{"formula": "amorphous La2O3", "case": "hydrogen interstitial, avg. over sites, EF = 0 at the VBM, H2 molecule reference", "xc": "DFT-HSE06", "remark": "this method failed its lab check; a learned potential made the glass", "formation energy of the +1 charge state [eV]": -3.25, "formation energy of the 0 charge state [eV]": 0.95, "formation energy of the -1 charge state [eV]": 3.27}
{"formula": "amorphous InGaZnO4", "case": "aluminum interstitial, at the VBM, averaged over sites, with fcc aluminum as the elemental reference", "xc": "DFT-r2SCAN", "remark": "the same calculation in HSE06 failed its lab check; a learned potential made the glass", "formation energy of the +3 charge state [eV]": -8.29}